DFT-r2SCAN predicts that the (100) surface of SrAl2O4 [C2] has a γ_surf of 1.46 J/m2.

DFT-r2SCAN predicts that MgV₂O₄ [I4₁/amd, no. 141] has a magnetic moment of 0.00 μ_B/atom.

r2SCAN+rVV10 predicts that a (101) slab of MoAs₂S [P1̄, no. 2] has a γ_surf of 0.67 J/m2.

DFT-r2SCAN predicts that MgCoFeO₄ [Imma, no. 74] has a shear modulus of elasticity of 85 GPa and an elastic modulus of 221 GPa.

DFT-r2SCAN gives Ni₂Pd₂Pt [R3̄m, no. 166] a crystal density of 12.78 g/cm^3, a signed distance to the hull of all other phases (positive above) of 14 meV atom⁻¹, a cohesive energy (E_coh) of 4.69 eV per atom and an electronic density of states at the Fermi level N(E_F) of 0.48 per eV per atom.

r2SCAN+rVV10 predicts that K2NiC2 [P-3m1] has a B_0 of 41 GPa.

r2SCAN+U predicts that NiTe2O5 [Pbcn] has a magnetic moment of 0.00 μ_B/atom.

DFT-r2SCAN gives a (201) slab of PtGaSi [P4/nmm, no. 129] a γ_surf of 1.09 J/m2.

r2SCAN+U+rVV10 predicts that alpha-copper(II) orthovanadate has a shear modulus of elasticity of 35 GPa and an elastic modulus of 92 GPa.

RPBE gives a (101) slab of D0c Pt₃Al a ΔE_H (RPBE) of -0.45 eV, a ΔE_OH* (RPBE) of 0.04 eV and a ΔE_H* − ΔE_OH* from RPBE of -0.49 eV.

DFT-r2SCAN predicts that Ta₄CN₃ [R3m, no. 160] has a magnetic moment of 0.00 μ_B/atom.

DFT-HSE06 gives CeMn₂Hf₂O₈ [C2/m, no. 12] a V/N of 13.4 Å³ per atom.

r2SCAN+rVV10 predicts that HgZn15Ga2Al2S16Cl12 [P-4] has a crystal density of 3.66 g/cm^3, a signed distance to the hull of all other phases (positive above) of 29 meV atom⁻¹ and a cohesive energy (E_coh) of 3.31 eV per atom.

r2SCAN+U+rVV10 predicts that the (001) surface of Mn2Ti2F15 [P21] has a γ_surf of 0.10 J/m2.

DFT-r2SCAN predicts that Cs₂Ba₃W₃Re₂O₂₀ [I4₁/a, no. 88] has a V/N of 18.3 Å³ per atom.

DFT-r2SCAN gives V₃Ni₁₀Al [C2/m, no. 12] a magnetic moment of 0.00 μ_B/atom.

DFT-r2SCAN gives MoFeP [P4/nmm, no. 129] a heat of formation of -0.36 eV per atom.

an estimate of Ce³⁺'s light (r2SCAN+U ΔSCF and a learned potential's force constants) predicts that Li₈Ba₃Ca₃Si₄N₁₂ [P2, no. 3] has an estimated Stokes shift of the Ce³⁺ emission of 0.31 eV and an estimated FWHM of each of the two Ce³⁺ emission bands at 300 K of 234 meV.

DFT-r2SCAN gives TaW₃Si₈ [P4/mmm, no. 123] a V/N of 13.7 Å³ per atom.

HSE06 with spin-orbit coupling where it matters, averaged at 300 K, over all directions gives ScGa3N4 [Cmcm] (carriers: holes) a direction-averaged hole mass from HSE06 of 1.48 m₀.

DFT-r2SCAN gives TiV₂Tc₂ [I4/mmm, no. 139] a heat of formation of -0.48 eV per atom.

r2SCANh predicts that MgMoN₂ [P6₃/mmc, no. 194] has a theoretical band gap E_g of 1.28 eV.

r2SCAN+rVV10 predicts that BaN4 [I41/amd] has a heat of formation of -0.32 eV per atom.

DFT-r2SCAN predicts that a (0001) slab of Ba₄Sr₄Ca₄H₅F₁₉ [P3m1, no. 156] has a γ_surf of 0.36 J/m2.